Relaxed structures from a DFT study of the etch step (*O)SiCl3 + HCl(g) → *OH + SiCl4(g) (HCl breaking the last Si-O back bond; once the site has reacted with 2 HCl) on α-cristobalite SiO2(101) with 4.9 Cl per nm²

They can include metastable forms, forms that only their symmetry keeps from distorting, and reference structures, such as a clean host or a free molecule. Many lattices were held, and may come from another functional. Learned potentials proposed many of the starting structures, and made any amorphous part.

A slab (11 Cl, 11 H, 56 O and 32 Si atoms), relaxed in r2SCAN+rVV10 with the first 40 atoms held:
110
Lattice="12.8567 0 0 -2.0524 12.6918 0 0 0 25" pbc="T T F"
H 7.08 2.814 6
H 3.353 5.987 6
H -0.375 9.16 6
H 8.755 12.333 6
H 1.73 0.184 6.474
H 10.859 3.357 6.474
H 7.132 6.53 6.474
H 3.405 9.703 6.474
O 5.86 1.102 7.332
O 2.133 4.275 7.332
O 11.262 7.448 7.332
O 7.535 10.621 7.332
Si 6.589 2.542 7.355
Si 2.862 5.715 7.355
Si -0.866 8.888 7.355
Si 8.264 12.061 7.355
Si 2.254 0.295 7.843
O 9.267 0.518 7.774
Si 11.383 3.467 7.843
O 5.539 3.691 7.774
Si 7.656 6.64 7.843
O 1.812 6.864 7.774
Si 3.929 9.813 7.843
O 10.941 10.037 7.774
O 0 2.816 7.898
O 9.129 5.989 7.898
O 5.402 9.162 7.898
O 1.675 12.335 7.898
Si 5.232 0.017 8.345
O 2.383 1.84 8.29
Si 1.505 3.19 8.345
O 11.512 5.013 8.29
Si 10.634 6.363 8.345
O 7.785 8.186 8.29
Si 6.907 9.536 8.345
O 4.058 11.358 8.29
O 7.806 2.577 8.414
O 4.078 5.75 8.414
O 0.351 8.923 8.414
O 9.481 12.096 8.414
Si 5.377 4.891 8.846
Si 1.65 8.065 8.839
Si 10.781 11.24 8.842
Si 9.097 1.708 8.864
O 10.405 2.665 8.871
O 6.681 5.848 8.867
O 2.953 9.021 8.868
O -0.773 12.196 8.868
O 5.254 0.658 9.829
O 1.533 3.894 9.797
O 10.699 7.001 9.825
O 6.92 10.183 9.832
O 5.185 4.285 10.328
O 1.448 7.452 10.314
O 10.599 10.641 10.328
O 8.893 1.105 10.368
Si 4.767 0.396 11.347
O 0.483 2.054 11.253
Si 1.066 3.562 11.301
O 9.435 5.255 11.284
Si 10.174 6.689 11.316
O 5.812 8.332 11.306
Si 6.452 9.822 11.331
O 2.058 11.609 11.378
O 11.155 0.668 11.641
O 9.109 7.82 11.737
Si 9.67 1.282 11.78
O 3.652 1.48 11.79
O 7.324 3.748 11.798
Si 5.838 4.385 11.805
O -0.043 4.624 11.802
O 3.602 6.934 11.769
Si 2.121 7.584 11.775
O -0.096 10.135 11.799
Si -1.587 10.756 11.794
O 5.332 10.904 11.807
H 6.811 0.095 12.175
Si 12.625 0.988 12.227
O 9.756 2.841 12.171
O 2.277 9.133 12.207
O 2.328 3.691 12.291
Si 8.815 4.144 12.275
O 5.966 5.924 12.28
Si 5.094 7.273 12.284
O 7.707 9.902 12.349
Si 1.396 10.478 12.313
O -1.457 12.301 12.26
O 6.003 0.592 12.381
O 11.408 6.735 12.357
H 5.076 10.8 12.736
Si 3.519 2.736 12.806
O 4.887 3.582 12.821
Si -0.162 5.878 12.825
O 1.168 6.79 12.801
Si 8.99 9.028 12.804
O 10.34 9.911 12.799
O 8.93 0.494 13.002
H 6.129 1.533 14.097
Cl 12.522 1.819 14.063
Cl 8.803 4.835 14.167
Cl 5.012 8.046 14.16
Cl 1.381 11.104 14.238
Si 9.191 0.069 14.549
Cl 3.052 2.1 14.654
Cl -0.412 5.272 14.729
Cl 8.734 8.275 14.655
Cl 8.807 11.646 14.781
Cl 5.549 11.614 15.085
Cl 6.322 2.175 15.204
Cl 9.469 1.639 15.776

A slab (11 Cl, 11 H, 56 O and 32 Si atoms), relaxed in r2SCAN+rVV10 with the first 40 atoms held:
110
Lattice="12.8567 0 0 -2.0524 12.6918 0 0 0 25" pbc="T T F"
H 7.08 2.814 6
H 3.353 5.987 6
H -0.375 9.16 6
H 8.755 12.333 6
H 1.73 0.184 6.474
H 10.859 3.357 6.474
H 7.132 6.53 6.474
H 3.405 9.703 6.474
O 5.86 1.102 7.332
O 2.133 4.275 7.332
O 11.262 7.448 7.332
O 7.535 10.621 7.332
Si 6.589 2.542 7.355
Si 2.862 5.715 7.355
Si -0.866 8.888 7.355
Si 8.264 12.061 7.355
Si 2.254 0.295 7.843
O 9.267 0.518 7.774
Si 11.383 3.467 7.843
O 5.539 3.691 7.774
Si 7.656 6.64 7.843
O 1.812 6.864 7.774
Si 3.929 9.813 7.843
O 10.941 10.037 7.774
O 0 2.816 7.898
O 9.129 5.989 7.898
O 5.402 9.162 7.898
O 1.675 12.335 7.898
Si 5.232 0.017 8.345
O 2.383 1.84 8.29
Si 1.505 3.19 8.345
O 11.512 5.013 8.29
Si 10.634 6.363 8.345
O 7.785 8.186 8.29
Si 6.907 9.536 8.345
O 4.058 11.358 8.29
O 7.806 2.577 8.414
O 4.078 5.75 8.414
O 0.351 8.923 8.414
O 9.481 12.096 8.414
Si 5.378 4.891 8.845
Si 1.65 8.065 8.84
Si 10.78 11.238 8.847
Si 9.102 1.714 8.853
O 10.406 2.673 8.865
O 6.68 5.848 8.867
O 2.954 9.02 8.868
O -0.774 12.195 8.868
O 5.219 0.682 9.812
O 1.543 3.823 9.834
O 10.709 7.002 9.825
O 6.911 10.181 9.839
O 8.909 1.099 10.334
O 5.189 4.286 10.33
O 1.457 7.448 10.317
O 10.591 10.639 10.335
Si 4.735 0.365 11.32
Si 1.052 3.546 11.345
O 9.41 5.341 11.344
Si 10.202 6.743 11.331
O 5.851 8.315 11.296
Si 6.476 9.808 11.346
O 1.954 11.61 11.288
O 0.314 2.111 11.362
O 9.186 7.921 11.739
O 11.044 0.593 11.823
Si 9.585 1.296 11.797
O 3.681 1.47 11.832
O 7.344 3.749 11.789
Si 5.858 4.386 11.798
O 0.013 4.694 11.797
O 3.618 6.959 11.773
Si 2.137 7.609 11.774
O -0.143 10.118 11.837
Si -1.607 10.802 11.805
O 5.355 10.845 11.92
H 4.591 12.363 12.004
O 9.805 2.883 12.064
O 2.276 9.166 12.173
O -1.45 12.357 12.211
O 6.03 0.383 12.29
Si 12.531 0.979 12.316
Si 8.839 4.151 12.263
O 5.979 5.921 12.28
Si 5.116 7.276 12.285
Si 1.365 10.489 12.282
O 2.308 3.607 12.361
O 11.439 6.778 12.368
O 7.704 9.917 12.389
O 4.923 3.581 12.83
Si -0.129 5.924 12.837
O 1.196 6.842 12.832
Si 9.011 9.089 12.838
Si 3.564 2.718 12.85
O 10.295 10.06 12.871
H 5.441 10.933 12.884
O 8.681 0.633 12.954
H 7.748 0.903 12.985
Cl 12.487 1.647 14.224
Cl 8.806 4.715 14.205
Cl 5.053 8.038 14.164
Cl 1.399 11.151 14.195
Cl 3.27 2.105 14.746
Cl -0.392 5.274 14.724
Cl 8.78 8.301 14.677
Cl 4.942 11.537 15.24
Cl 8.252 11.715 15.503
Cl 8.433 1.666 16.193
Si 6.502 12.347 16.273
Cl 6.35 11.732 18.191

A slab (11 Cl, 11 H, 56 O and 32 Si atoms), relaxed in r2SCAN+rVV10 with the first 40 atoms held:
110
Lattice="12.8567 0 0 -2.0524 12.6918 0 0 0 25" pbc="T T F"
H 7.08 2.814 6
H 3.353 5.987 6
H -0.375 9.16 6
H 8.755 12.333 6
H 1.73 0.184 6.474
H 10.859 3.357 6.474
H 7.132 6.53 6.474
H 3.405 9.703 6.474
O 5.86 1.102 7.332
O 2.133 4.275 7.332
O 11.262 7.448 7.332
O 7.535 10.621 7.332
Si 6.589 2.542 7.355
Si 2.862 5.715 7.355
Si -0.866 8.888 7.355
Si 8.264 12.061 7.355
Si 2.254 0.295 7.843
O 9.267 0.518 7.774
Si 11.383 3.467 7.843
O 5.539 3.691 7.774
Si 7.656 6.64 7.843
O 1.812 6.864 7.774
Si 3.929 9.813 7.843
O 10.941 10.037 7.774
O 0 2.816 7.898
O 9.129 5.989 7.898
O 5.402 9.162 7.898
O 1.675 12.335 7.898
Si 5.232 0.017 8.345
O 2.383 1.84 8.29
Si 1.505 3.19 8.345
O 11.512 5.013 8.29
Si 10.634 6.363 8.345
O 7.785 8.186 8.29
Si 6.907 9.536 8.345
O 4.058 11.358 8.29
O 7.806 2.577 8.414
O 4.078 5.75 8.414
O 0.351 8.923 8.414
O 9.481 12.096 8.414
Si 5.377 4.892 8.844
Si 1.65 8.066 8.839
Si 10.78 11.239 8.842
Si 9.1 1.713 8.857
O 10.408 2.668 8.87
O 6.681 5.847 8.867
O 2.955 9.019 8.868
O -0.774 12.195 8.868
O 5.237 0.661 9.823
O 1.551 3.85 9.824
O 10.679 7.016 9.824
O 6.945 10.174 9.828
O 5.185 4.285 10.327
O 1.441 7.453 10.315
O 10.587 10.639 10.326
O 8.9 1.123 10.359
Si 4.729 0.394 11.332
O 0.353 2.098 11.297
Si 1.046 3.559 11.327
O 9.445 5.28 11.296
Si 10.167 6.729 11.327
O 5.816 8.317 11.293
Si 6.414 9.825 11.309
O 1.989 11.618 11.362
O 5.245 10.889 11.664
O 11.077 0.638 11.788
Si 9.601 1.286 11.806
O 3.597 1.476 11.759
O 7.329 3.77 11.807
Si 5.839 4.391 11.801
O -0.02 4.679 11.787
O 3.591 6.946 11.767
Si 2.115 7.603 11.774
O 9.119 7.87 11.778
O -0.148 10.122 11.83
Si -1.621 10.788 11.799
H 6.798 0.246 12.129
O 9.723 2.841 12.225
O 2.263 9.158 12.185
O -1.457 12.341 12.218
Si 12.573 0.995 12.282
Si 8.816 4.176 12.289
O 5.951 5.924 12.287
Si 5.086 7.277 12.283
Si 1.354 10.483 12.307
O 5.937 0.611 12.373
O 2.281 3.625 12.369
O 11.412 6.775 12.356
O 7.636 9.938 12.367
H 4.883 10.818 12.559
Si 3.536 2.708 12.8
O 4.89 3.574 12.81
Si -0.161 5.916 12.825
O 1.166 6.832 12.82
Si 8.94 9.096 12.822
O 10.254 10.034 12.829
O 8.709 0.486 12.91
Cl 12.57 1.739 14.161
Cl 8.808 4.935 14.156
Cl 4.998 8.055 14.15
Cl 1.345 11.094 14.238
Si 8.607 0.156 14.492
Cl 3.287 2.051 14.702
Cl -0.422 5.277 14.716
Cl 8.687 8.412 14.701
Cl 5.046 11.527 14.813
Cl 8.264 12.005 15.152
Cl 8.202 1.834 15.526
H 4.945 3.696 15.59
Cl 5.579 4.704 16.072

A slab (11 Cl, 11 H, 56 O and 32 Si atoms), relaxed in r2SCAN+rVV10 with the first 40 atoms held:
110
Lattice="12.8567 0 0 -2.0524 12.6918 0 0 0 25" pbc="T T F"
H 7.08 2.814 6
H 3.353 5.987 6
H -0.375 9.16 6
H 8.755 12.333 6
H 1.73 0.184 6.474
H 10.859 3.357 6.474
H 7.132 6.53 6.474
H 3.405 9.703 6.474
O 5.86 1.102 7.332
O 2.133 4.275 7.332
O 11.262 7.448 7.332
O 7.535 10.621 7.332
Si 6.589 2.542 7.355
Si 2.862 5.715 7.355
Si -0.866 8.888 7.355
Si 8.264 12.061 7.355
Si 2.254 0.295 7.843
O 9.267 0.518 7.774
Si 11.383 3.467 7.843
O 5.539 3.691 7.774
Si 7.656 6.64 7.843
O 1.812 6.864 7.774
Si 3.929 9.813 7.843
O 10.941 10.037 7.774
O 0 2.816 7.898
O 9.129 5.989 7.898
O 5.402 9.162 7.898
O 1.675 12.335 7.898
Si 5.232 0.017 8.345
O 2.383 1.84 8.29
Si 1.505 3.19 8.345
O 11.512 5.013 8.29
Si 10.634 6.363 8.345
O 7.785 8.186 8.29
Si 6.907 9.536 8.345
O 4.058 11.358 8.29
O 7.806 2.577 8.414
O 4.078 5.75 8.414
O 0.351 8.923 8.414
O 9.481 12.096 8.414
Si 5.377 4.891 8.843
Si 1.65 8.066 8.838
Si 10.781 11.239 8.842
Si 9.1 1.713 8.86
O 10.408 2.668 8.87
O 6.681 5.847 8.868
O 2.955 9.018 8.867
O -0.775 12.197 8.868
O 5.228 0.675 9.816
O 1.554 3.848 9.824
O 10.667 7.018 9.826
O 6.951 10.168 9.829
O 5.185 4.275 10.322
O 1.44 7.449 10.312
O 10.594 10.64 10.328
O 8.907 1.131 10.367
Si 4.717 0.388 11.321
O 0.334 2.108 11.291
Si 1.05 3.56 11.328
O 9.439 5.292 11.313
Si 10.166 6.739 11.334
O 5.824 8.326 11.324
Si 6.421 9.834 11.313
O 1.969 11.615 11.317
O 5.248 10.901 11.642
O 11.063 0.639 11.823
Si 9.587 1.295 11.826
O 3.602 1.469 11.781
O 7.33 3.765 11.809
Si 5.836 4.38 11.797
O -0.012 4.685 11.788
O 3.597 6.947 11.756
Si 2.121 7.605 11.767
O 9.122 7.879 11.802
O -0.147 10.12 11.845
Si -1.616 10.789 11.802
H 6.791 0.196 12.026
O 9.724 2.852 12.241
O 2.272 9.161 12.169
O -1.454 12.348 12.214
O 5.952 0.56 12.341
Si 12.57 0.996 12.274
Si 8.81 4.183 12.299
O 5.955 5.917 12.273
Si 5.088 7.267 12.287
Si 1.364 10.488 12.293
O 2.28 3.613 12.373
O 11.42 6.782 12.352
O 7.643 9.961 12.367
H 4.897 10.857 12.545
Si 3.536 2.701 12.827
O 4.888 3.573 12.813
Si -0.154 5.924 12.823
O 1.175 6.838 12.82
Si 8.94 9.115 12.836
O 10.253 10.05 12.833
O 8.68 0.509 12.923
Cl -0.249 1.744 14.161
Cl 8.798 4.94 14.171
Cl 4.988 7.98 14.181
Cl 1.406 11.122 14.21
Si 8.322 0.341 14.493
Cl 3.282 2.057 14.72
Cl -0.42 5.283 14.713
Cl 8.668 8.476 14.725
Cl 5.084 11.403 14.765
Cl 7.337 1.961 15.169
H -1.532 12.375 15.441
Cl 9.996 0.02 15.565
Cl -1.634 11.35 16.207

A slab (11 Cl, 11 H, 56 O and 32 Si atoms), relaxed in r2SCAN+rVV10 with the first 40 atoms held:
110
Lattice="12.8567 0 0 -2.0524 12.6918 0 0 0 25" pbc="T T F"
H 7.08 2.814 6
H 3.353 5.987 6
H -0.375 9.16 6
H 8.755 12.333 6
H 1.73 0.184 6.474
H 10.859 3.357 6.474
H 7.132 6.53 6.474
H 3.405 9.703 6.474
O 5.86 1.102 7.332
O 2.133 4.275 7.332
O 11.262 7.448 7.332
O 7.535 10.621 7.332
Si 6.589 2.542 7.355
Si 2.862 5.715 7.355
Si -0.866 8.888 7.355
Si 8.264 12.061 7.355
Si 2.254 0.295 7.843
O 9.267 0.518 7.774
Si 11.383 3.467 7.843
O 5.539 3.691 7.774
Si 7.656 6.64 7.843
O 1.812 6.864 7.774
Si 3.929 9.813 7.843
O 10.941 10.037 7.774
O 0 2.816 7.898
O 9.129 5.989 7.898
O 5.402 9.162 7.898
O 1.675 12.335 7.898
Si 5.232 0.017 8.345
O 2.383 1.84 8.29
Si 1.505 3.19 8.345
O 11.512 5.013 8.29
Si 10.634 6.363 8.345
O 7.785 8.186 8.29
Si 6.907 9.536 8.345
O 4.058 11.358 8.29
O 7.806 2.577 8.414
O 4.078 5.75 8.414
O 0.351 8.923 8.414
O 9.481 12.096 8.414
Si 5.376 4.893 8.841
Si 1.649 8.064 8.838
Si 10.78 11.238 8.843
Si 9.099 1.713 8.855
O 10.407 2.668 8.872
O 6.683 5.843 8.868
O 2.952 9.019 8.867
O -0.774 12.196 8.867
O 5.248 0.65 9.835
O 1.549 3.864 9.816
O 10.67 7.014 9.825
O 6.969 10.158 9.831
O 5.167 4.284 10.32
O 1.433 7.443 10.31
O 10.596 10.639 10.329
O 8.89 1.118 10.355
Si 4.663 0.39 11.313
O 0.382 2.117 11.306
Si 1.046 3.59 11.322
O 9.429 5.29 11.312
Si 10.146 6.743 11.326
O 5.759 8.35 11.295
Si 6.366 9.854 11.303
O 1.869 11.644 11.329
O 11.094 0.671 11.731
O 3.582 1.535 11.703
O 5.137 10.82 11.653
Si 9.604 1.285 11.794
O 7.31 3.778 11.788
Si 5.823 4.409 11.79
O -0.036 4.701 11.771
O 3.566 6.944 11.788
Si 2.094 7.607 11.774
O 9.096 7.894 11.752
Si -1.648 10.794 11.815
H 5.201 11.769 11.821
O -0.191 10.1 11.906
O 9.69 2.837 12.233
O 2.237 9.168 12.158
O -1.463 12.35 12.219
O 5.926 0.486 12.331
Si 12.577 1.011 12.268
Si 8.79 4.177 12.287
O 5.94 5.946 12.259
Si 5.062 7.295 12.288
Si 1.327 10.482 12.303
O 2.279 3.68 12.364
O 11.383 6.791 12.362
O 7.588 9.958 12.369
Si 3.522 2.74 12.786
O 4.887 3.589 12.812
Si -0.187 5.929 12.821
O 1.135 6.851 12.824
Si 8.894 9.111 12.805
O 10.195 10.065 12.831
O 8.779 0.427 12.907
H 5.794 0.193 13.242
Cl 12.522 1.744 14.151
Cl 8.743 4.926 14.161
Cl 4.994 8.011 14.18
Cl 1.421 11.123 14.228
Si 8.708 0.119 14.49
Cl 3.256 2.021 14.653
Cl -0.456 5.261 14.701
Cl 8.654 8.384 14.672
Cl 5.067 11.611 14.863
Cl 8.328 11.861 15.127
Cl 8.489 1.824 15.538
H 11.286 0.89 16.893
Cl 11.808 1.724 17.716

A slab (11 Cl, 11 H, 56 O and 32 Si atoms), relaxed in r2SCAN+rVV10 with the first 40 atoms held:
110
Lattice="12.8567 0 0 -2.0524 12.6918 0 0 0 25" pbc="T T F"
H 7.08 2.814 6
H 3.353 5.987 6
H -0.375 9.16 6
H 8.755 12.333 6
H 1.73 0.184 6.474
H 10.859 3.357 6.474
H 7.132 6.53 6.474
H 3.405 9.703 6.474
O 5.86 1.102 7.332
O 2.133 4.275 7.332
O 11.262 7.448 7.332
O 7.535 10.621 7.332
Si 6.589 2.542 7.355
Si 2.862 5.715 7.355
Si -0.866 8.888 7.355
Si 8.264 12.061 7.355
Si 2.254 0.295 7.843
O 9.267 0.518 7.774
Si 11.383 3.467 7.843
O 5.539 3.691 7.774
Si 7.656 6.64 7.843
O 1.812 6.864 7.774
Si 3.929 9.813 7.843
O 10.941 10.037 7.774
O 0 2.816 7.898
O 9.129 5.989 7.898
O 5.402 9.162 7.898
O 1.675 12.335 7.898
Si 5.232 0.017 8.345
O 2.383 1.84 8.29
Si 1.505 3.19 8.345
O 11.512 5.013 8.29
Si 10.634 6.363 8.345
O 7.785 8.186 8.29
Si 6.907 9.536 8.345
O 4.058 11.358 8.29
O 7.806 2.577 8.414
O 4.078 5.75 8.414
O 0.351 8.923 8.414
O 9.481 12.096 8.414
Si 5.376 4.891 8.843
Si 1.649 8.066 8.839
Si 10.781 11.239 8.843
Si 9.1 1.714 8.856
O 10.407 2.669 8.87
O 6.681 5.846 8.868
O 2.955 9.018 8.867
O -0.774 12.196 8.867
O 5.237 0.661 9.824
O 1.551 3.86 9.818
O 10.673 7.01 9.826
O 6.95 10.17 9.829
O 5.178 4.277 10.322
O 1.442 7.455 10.316
O 10.594 10.643 10.33
O 8.9 1.125 10.359
Si 4.736 0.396 11.337
O 0.379 2.101 11.295
Si 1.059 3.567 11.325
O 9.45 5.282 11.327
Si 10.171 6.731 11.333
O 5.819 8.322 11.312
Si 6.417 9.829 11.311
O 1.995 11.621 11.365
O 5.248 10.897 11.651
O 11.094 0.65 11.763
Si 9.612 1.282 11.802
O 3.613 1.481 11.775
O 7.331 3.762 11.783
Si 5.84 4.382 11.792
O -0.015 4.679 11.792
O 3.596 6.946 11.763
Si 2.119 7.605 11.775
O 9.121 7.875 11.777
O -0.142 10.127 11.84
Si -1.615 10.793 11.804
H 6.809 0.236 12.118
O 9.719 2.835 12.236
O 2.268 9.159 12.188
O -1.453 12.345 12.227
Si 12.585 1.004 12.277
Si 8.807 4.165 12.296
O 5.96 5.919 12.269
Si 5.089 7.267 12.284
Si 1.362 10.488 12.313
O 5.952 0.602 12.375
O 2.301 3.645 12.355
O 11.421 6.784 12.353
O 7.641 9.945 12.368
H 4.876 10.83 12.542
Si 3.544 2.719 12.813
O 4.905 3.575 12.819
Si -0.156 5.92 12.826
O 1.174 6.831 12.823
Si 8.945 9.1 12.823
O 10.258 10.036 12.831
O 8.739 0.463 12.906
Cl 12.555 1.763 14.149
Cl 8.748 4.896 14.177
Cl 5.001 7.995 14.173
Cl 1.368 11.103 14.242
Si 8.658 0.099 14.481
Cl 3.245 2.081 14.706
Cl -0.436 5.285 14.716
Cl 8.689 8.406 14.697
Cl 5.122 11.439 14.79
Cl 8.334 11.976 15.122
Cl 8.227 1.75 15.55
H 5.111 0.765 16.192
Cl 5.01 0.292 17.378

A slab (7 Cl, 11 H, 56 O and 31 Si atoms), relaxed in r2SCAN+rVV10 with the first 40 atoms held:
105
Lattice="12.8567 0 0 -2.0524 12.6918 0 0 0 25" pbc="T T F"
H 7.08 2.814 6
H 3.353 5.987 6
H -0.375 9.16 6
H 8.755 12.333 6
H 1.73 0.184 6.474
H 10.859 3.357 6.474
H 7.132 6.53 6.474
H 3.405 9.703 6.474
O 5.86 1.102 7.332
O 2.133 4.275 7.332
O 11.262 7.448 7.332
O 7.535 10.621 7.332
Si 6.589 2.542 7.355
Si 2.862 5.715 7.355
Si -0.866 8.888 7.355
Si 8.264 12.061 7.355
Si 2.254 0.295 7.843
O 9.267 0.518 7.774
Si 11.383 3.467 7.843
O 5.539 3.691 7.774
Si 7.656 6.64 7.843
O 1.812 6.864 7.774
Si 3.929 9.813 7.843
O 10.941 10.037 7.774
O 0 2.816 7.898
O 9.129 5.989 7.898
O 5.402 9.162 7.898
O 1.675 12.335 7.898
Si 5.232 0.017 8.345
O 2.383 1.84 8.29
Si 1.505 3.19 8.345
O 11.512 5.013 8.29
Si 10.634 6.363 8.345
O 7.785 8.186 8.29
Si 6.907 9.536 8.345
O 4.058 11.358 8.29
O 7.806 2.577 8.414
O 4.078 5.75 8.414
O 0.351 8.923 8.414
O 9.481 12.096 8.414
Si 9.104 1.719 8.844
Si 5.377 4.893 8.841
Si 1.649 8.065 8.839
Si 10.778 11.238 8.844
O 10.408 2.674 8.865
O 6.681 5.847 8.867
O 2.954 9.019 8.867
O -0.775 12.193 8.867
O 5.253 0.656 9.832
O 1.53 3.81 9.839
O 10.687 6.998 9.831
O 6.95 10.152 9.839
O 8.91 1.126 10.331
O 5.177 4.295 10.325
O 1.445 7.447 10.314
O 10.572 10.635 10.326
Si 4.682 0.407 11.324
Si 10.165 6.76 11.337
O 1.851 11.678 11.299
O 0.255 2.159 11.417
Si 1.013 3.585 11.35
O 9.384 5.349 11.364
O 5.662 8.488 11.365
Si 6.44 9.902 11.353
O 3.679 1.609 11.718
O -0.012 4.766 11.75
O 9.142 7.931 11.749
Si 9.558 1.33 11.798
O 7.296 3.795 11.83
Si 5.824 4.467 11.795
O 3.564 6.964 11.821
Si 2.099 7.644 11.778
O -0.178 10.115 11.834
Si -1.634 10.81 11.796
O 11.005 0.618 11.862
O 5.462 11.09 11.852
O 9.736 2.899 12.139
O 2.262 9.214 12.123
O 5.975 6.025 12.196
O -1.476 12.374 12.173
Si 12.506 0.988 12.344
Si 8.791 4.191 12.306
Si 5.053 7.342 12.319
Si 1.321 10.513 12.279
H 5.999 11.81 12.267
O 5.853 0.373 12.447
O 2.252 3.665 12.383
O 11.389 6.808 12.387
O 7.684 9.95 12.381
H 4.234 12.188 12.419
Si 3.538 2.79 12.815
O 4.862 3.711 12.842
Si -0.165 5.964 12.827
O 1.132 6.919 12.842
Si 8.978 9.115 12.837
O 8.587 0.607 12.887
H 7.672 0.942 12.926
O 10.267 10.078 12.864
Cl 8.755 4.773 14.24
Cl 5.012 7.98 14.237
Cl 1.361 11.119 14.206
Cl 12.472 1.566 14.279
Cl 3.277 2.064 14.674
Cl -0.404 5.246 14.693
Cl 8.737 8.384 14.698

A slab (7 Cl, 11 H, 56 O and 31 Si atoms), relaxed in r2SCAN+rVV10 with the first 40 atoms held:
105
Lattice="12.8567 0 0 -2.0524 12.6918 0 0 0 25" pbc="T T F"
H 7.08 2.814 6
H 3.353 5.987 6
H -0.375 9.16 6
H 8.755 12.333 6
H 1.73 0.184 6.474
H 10.859 3.357 6.474
H 7.132 6.53 6.474
H 3.405 9.703 6.474
O 5.86 1.102 7.332
O 2.133 4.275 7.332
O 11.262 7.448 7.332
O 7.535 10.621 7.332
Si 6.589 2.542 7.355
Si 2.862 5.715 7.355
Si -0.866 8.888 7.355
Si 8.264 12.061 7.355
Si 2.254 0.295 7.843
O 9.267 0.518 7.774
Si 11.383 3.467 7.843
O 5.539 3.691 7.774
Si 7.656 6.64 7.843
O 1.812 6.864 7.774
Si 3.929 9.813 7.843
O 10.941 10.037 7.774
O 0 2.816 7.898
O 9.129 5.989 7.898
O 5.402 9.162 7.898
O 1.675 12.335 7.898
Si 5.232 0.017 8.345
O 2.383 1.84 8.29
Si 1.505 3.19 8.345
O 11.512 5.013 8.29
Si 10.634 6.363 8.345
O 7.785 8.186 8.29
Si 6.907 9.536 8.345
O 4.058 11.358 8.29
O 7.806 2.577 8.414
O 4.078 5.75 8.414
O 0.351 8.923 8.414
O 9.481 12.096 8.414
Si 9.1 1.715 8.85
Si 5.376 4.894 8.842
Si 1.649 8.066 8.84
Si 10.779 11.238 8.845
O 10.407 2.666 8.866
O 6.681 5.847 8.866
O 2.955 9.019 8.865
O -0.774 12.194 8.864
O 5.271 0.629 9.846
O 1.526 3.832 9.829
O 10.671 7.019 9.823
O 7.011 10.136 9.835
O 8.876 1.093 10.334
O 5.167 4.309 10.328
O 1.437 7.463 10.318
O 10.584 10.652 10.334
H 5.615 12.001 10.97
Si 4.685 0.449 11.349
Si 0.993 3.653 11.341
Si 10.108 6.87 11.327
Si 6.381 9.982 11.312
O 0.212 2.245 11.426
O 9.256 5.503 11.392
O 5.568 8.598 11.431
O 1.798 11.753 11.369
O 5.334 11.219 11.472
O 3.72 1.695 11.695
O -0.015 4.859 11.712
O 9.133 8.106 11.68
Si 9.532 1.412 11.801
Si 5.803 4.53 11.799
Si 2.062 7.696 11.79
Si -1.674 10.888 11.818
O 10.979 0.695 11.863
O 9.748 3.015 11.948
O 7.266 3.846 11.852
O 3.521 7.008 11.864
O -0.229 10.176 11.935
O 5.957 6.102 12.149
O 2.223 9.272 12.106
O -1.494 12.46 12.139
Si 12.476 1.063 12.344
Si 8.773 4.254 12.276
Si 5.012 7.395 12.347
Si 1.287 10.566 12.331
O 2.232 3.718 12.375
O 11.327 6.87 12.384
O 7.553 10.051 12.417
O 5.864 0.441 12.466
H 4.31 12.291 12.471
Si 3.529 2.858 12.805
Si -0.216 6.032 12.81
Si 8.892 9.238 12.813
O 4.826 3.816 12.861
O 1.069 7.007 12.853
O 10.155 10.237 12.874
O 8.598 0.821 12.964
H 7.651 1.031 12.953
Cl 8.817 4.699 14.246
Cl 12.456 1.605 14.288
Cl 4.99 7.958 14.287
Cl 1.393 11.121 14.271
Cl 3.263 2.091 14.646
Cl 8.674 8.403 14.633
Cl -0.448 5.273 14.66
